Simulation summary

At the MACE-MPA-0+D3(BJ) (machine-learned potential) level, ordered In0.5Ga0.5P (space group No. 156) (biaxial ε_∥ = -3%, (0001) plane) shows a strain energy E_s of 20.49 meV/atom and an average in-plane stress (σ_xx + σ_yy)/2 (tensile > 0) of -4.901 GPa. At the PBE+D3(BJ) level, PtZrP2Cl2 (space group No. 6) (+1% uniaxial strain parallel to [100]) shows a strain energy E_s of 0.438 meV/atom and a uniaxial stress (+ tensile, − compressive) of 0.648 GPa. At the GGA-PBE level, ZrGeSi4N8 (space group No. 6) (+2% uniaxial strain parallel to [001]) shows a strain energy E_s of 2.700 meV/atom and a uniaxial stress (+ tensile, − compressive) of 3.695 GPa. At the r²SCAN level, W3GeSi5 (space group Fmm2) (-1% uniaxial strain along [001]) shows a strain energy E_s of 2.304 meV/atom and a uniaxial stress (+ tensile, − compressive) of -5.400 GPa. According to PET-OMAD-S (machine-learned potential), ordered AlAs0.5Sb0.5 (space group No. 156) (biaxial ε_∥ = +2%, (0001) plane) has a strain energy E_s of 7.685 meV/atom and an average in-plane stress (σ_xx + σ_yy)/2 (tensile > 0) of 2.314 GPa. At the PET-MAD-S 1.6 (machine-learned potential) level, InSc2Y3N6 (space group No. 156) (biaxial ε_∥ = -0.5%, (0001) plane) shows a strain energy E_s of 0.788 meV/atom and an average in-plane stress (σ_xx + σ_yy)/2 (tensile > 0) of -1.934 GPa. At the Tersoff (force field) level, 8H-SiC (space group P63mc) (+1.5% biaxial strain in the (0001) plane, other dimensions held) shows a strain energy E_s of 8.564 meV/atom and an average in-plane stress (σ_xx + σ_yy)/2 (tensile > 0) of 8.541 GPa. At the LDA level, ZnSiN2 (space group No. 14) (biaxial ε_∥ = -1.5%, (001) plane) shows a strain energy E_s of 5.336 meV/atom and an average in-plane stress (σ_xx + σ_yy)/2 (tensile > 0) of -5.474 GPa. At the MACE-MPA-0 (machine-learned potential) level, LaYCuO4 (space group Aem2) (-2.4% biaxial strain in the (010) plane) shows a strain energy E_s of 11.12 meV/atom and an average in-plane stress (σ_xx + σ_yy)/2 (tensile > 0) of -5.667 GPa. According to GGA-PBE, Ruddlesden-Popper SnSr2O4 (space group No. 139) (biaxial ε_∥ = +1.5%, (001) plane) has a strain energy E_s of 3.865 meV/atom and an average in-plane stress (σ_xx + σ_yy)/2 (tensile > 0) of 2.741 GPa. According to PET-OMAD-S (machine-learned potential), kesterite SnZnCu2Se4 (-2.25% uniaxial strain parallel to [001]) has a strain energy E_s of 1.321 meV/atom and a uniaxial stress (+ tensile, − compressive) of -0.806 GPa. At the GGA-PBEsol level, ScTaO4 (space group Pc) (+2% biaxial strain in the (010) plane, other dimensions held) shows a strain energy E_s of 9.121 meV/atom and an average in-plane stress (σ_xx + σ_yy)/2 (tensile > 0) of 6.808 GPa. According to CHGNet 0.3.0 (machine-learned potential), ordered Mg0.5Zn0.5Te (space group No. 156) ((0001) in-plane biaxial strain of +2.4%, no out-of-plane cell relaxation) has a strain energy E_s of 9.642 meV/atom and an average in-plane stress (σ_xx + σ_yy)/2 (tensile > 0) of 1.858 GPa. At the PET-MAD-S 1.6 (machine-learned potential) level, MoTiN2 (space group No. 156) (biaxial ε_∥ = -1.5%, (10-10) plane) shows a strain energy E_s of 8.413 meV/atom and an average in-plane stress (σ_xx + σ_yy)/2 (tensile > 0) of -8.970 GPa. According to GGA-PBEsol, FePI (space group No. 31) (+2% uniaxial deformation along [010], cell otherwise fixed) has a strain energy E_s of 2.549 meV/atom and a uniaxial stress (+ tensile, − compressive) of 2.378 GPa. At the GGA-PBE level, ilmenite-type ZnGeO3 ((10-10) in-plane biaxial strain of +1%, no out-of-plane cell relaxation) shows a strain energy E_s of 2.051 meV/atom and an average in-plane stress (σ_xx + σ_yy)/2 (tensile > 0) of 3.437 GPa. According to MACE-MPA-0 (machine-learned potential), Ag3Cu3Al2 (space group R-3m) (-2.4% biaxial strain in the (0001) plane) has a strain energy E_s of 11.79 meV/atom and an average in-plane stress (σ_xx + σ_yy)/2 (tensile > 0) of -5.446 GPa. At the r²SCAN level, wurtzite ZnS (biaxial ε_∥ = +1%, (0001) plane) shows a strain energy E_s of 1.678 meV/atom and an average in-plane stress (σ_xx + σ_yy)/2 (tensile > 0) of 1.504 GPa. At the r²SCAN+D3(BJ) level, Mo3TiS8 (space group No. 187) (biaxial ε_∥ = -1%, (0001) plane) shows a strain energy E_s of 3.339 meV/atom and an average in-plane stress (σ_xx + σ_yy)/2 (tensile > 0) of -2.817 GPa. At the PET-OMAD-S+D3(BJ) (machine-learned potential) level, SnHfS2Se2 (space group No. 6) (+2% uniaxial deformation along [001], cell otherwise fixed) shows a strain energy E_s of 2.874 meV/atom and a uniaxial stress (+ tensile, − compressive) of 2.045 GPa. According to MACE-MPA-0 (machine-learned potential), NbZrBa2O6 (space group No. 123) (-2% uniaxial strain parallel to [100]) has a strain energy E_s of 4.865 meV/atom and a uniaxial stress (+ tensile, − compressive) of -5.393 GPa. According to GGA-PBE, ordered Sc0.75Ga0.25N (space group No. 166) (biaxial ε_∥ = -2.4%, (0001) plane) has a strain energy E_s of 19.75 meV/atom and an average in-plane stress (σ_xx + σ_yy)/2 (tensile > 0) of -12.33 GPa. At the MACE-MPA-0 (machine-learned potential) level, a 2D form of ReMoS3Se (isotropic in-plane strain of +0.5%) shows a strain energy E_s of 0.913 meV/atom and an average in-plane stress (tensile positive) of 0.957 N/m. At the PET-OMat-S (machine-learned potential) level, CoIrSi2 (space group No. 4) (+2% uniaxial strain parallel to [100]) shows a strain energy E_s of 2.380 meV/atom and a uniaxial stress (+ tensile, − compressive) of 2.962 GPa. At the PET-OMAD-S (machine-learned potential) level, monoclinic NbAlO4 (space group No. 12) ((100) in-plane biaxial strain of +4.5%, no out-of-plane cell relaxation) shows a strain energy E_s of 55.24 meV/atom and an average in-plane stress (σ_xx + σ_yy)/2 (tensile > 0) of 14.76 GPa. At the r²SCAN level, ordered In0.5Ga0.5Te (space group No. 140) (biaxial ε_∥ = +1.2%, (001) plane) shows a strain energy E_s of 1.129 meV/atom and an average in-plane stress (σ_xx + σ_yy)/2 (tensile > 0) of 0.524 GPa. At the PET-OMAD-S+D3(BJ) (machine-learned potential) level, α-Si3N4 (space group No. 159) (-0.8% uniaxial strain parallel to [0001]) shows a strain energy E_s of 0.806 meV/atom and a uniaxial stress (+ tensile, − compressive) of -3.055 GPa. According to SevenNet-0 (machine-learned potential), A15 CoV3 (biaxial ε_∥ = +1.6%, (001) plane) has a strain energy E_s of 3.242 meV/atom and an average in-plane stress (σ_xx + σ_yy)/2 (tensile > 0) of 2.602 GPa. According to EAM (force field), NiFe (space group P2/m) (+1.5% shear strain between [100] and [010]) has a strain energy E_s of 1.894 meV/atom and a stress in shear of 3.835 GPa. At the GGA-PBE level, double perovskite NbYBa2O6 (biaxial ε_∥ = -0.75%, (110) plane) shows a strain energy E_s of 1.564 meV/atom and an average in-plane stress (σ_xx + σ_yy)/2 (tensile > 0) of -1.990 GPa. At the PET-MAD-S 1.6 (machine-learned potential) level, Nb5N6 (space group No. 193) (biaxial ε_∥ = -0.5%, (10-10) plane) shows a strain energy E_s of 0.850 meV/atom and an average in-plane stress (σ_xx + σ_yy)/2 (tensile > 0) of -2.535 GPa. At the SevenNet-0 (machine-learned potential) level, ordered Zr0.6Ti0.4N (space group No. 12) (biaxial ε_∥ = -1.5%, (100) plane) shows a strain energy E_s of 8.616 meV/atom and an average in-plane stress (σ_xx + σ_yy)/2 (tensile > 0) of -8.307 GPa.